Simulation summary

r²SCAN predicts that SnLi8GeO8 in Amm2 (+4.5% shear strain between [010] and [001]) has a hole mass (harmonic mean over directions) of 1.596 m_e, a median energy of the optical transitions of 10.26 eV, an energy relative to the unstrained cell of 2.830 meV/atom and a shear stress of 1.968 GPa.

AM05 gives HgCd3S4 in R3m a hole mass (harmonic mean over directions) of 0.246 m_e.

r²SCAN gives Lu2Si2O7 in Fd-3m a hole mass (harmonic mean over directions) of 1.344 m_e.

TASK predicts that SnSeO in P3_1 has a hole mass (harmonic mean over directions) of 1.543 m_e.